Task: estimate the r2SCAN+rVV10 result for a free-standing (111) film of 5 cation layers cut from polar orthorhombic (Pca21) ZrO2 (polar axis c, with 5 H2O taken up on each face per 46 Å² cell) (remark: the same calculation in HSE06 missed its lab check; some molecules are loosely bound and turn easily; sensitive to the arrangement of H; the k-mesh can miss a band edge).
Answer: bulk-based ionization potential (IP) of the positive polar face 5.43 eV and ionisation potential from the bulk valence band maximum at the negatively polarised face 7.49 eV

Q: What does one-shot HSE06 on r2SCAN+rVV10 orbitals and geometries give for a free-standing (010) slab of polar orthorhombic (Pca21) Hf0.5Zr0.5O2 with 6 cation layers (peroxo species formed by adding 2 O to each surface of a 27 Å² cell, c-axis polarization, Hf and Zr occupying alternate cation planes) (remark: this method missed its lab check; the k-mesh can miss a band edge)?
A: The bulk-referenced ionization potential (average of the two surfaces) is 10.16 eV.

Q: What does one-shot HSE06 on r2SCAN+rVV10 orbitals and geometries give for a free-standing (001) film of 6 cation layers cut from polar orthorhombic (Pca21) HfO2 (polar axis c, with 3 H2O taken up on each face and 1 × (H⁺ taken off on the positive face and H⁺ added on the negative face) per 26 Å² cell) (remark: not checked against measurements; some molecules are loosely bound and turn easily; sensitive to the arrangement of H; the k-mesh can miss a band edge)?
A: The ionization energy I at the face with positive polarization charge is 7.14 eV and the ionization potential (IP) of the negative polar face is 6.02 eV.